DFT results

r2SCAN+rVV10 predicts that a slab model of the monoclinic ZrO<sub>2</sub> (110) surface (P21/c, free-standing, 8 cation layers) (with 3 NH3 taken up on each face per 39 Å² cell) (remark: not checked against measurements; some molecules are loosely bound and turn easily; sensitive to the arrangement of H) has an abs. face-to-face vacuum-level offset of 0.00 eV and a shift in bulk-based ionization potential from the bare-slab value (averaged over both surfaces) of -0.53 eV.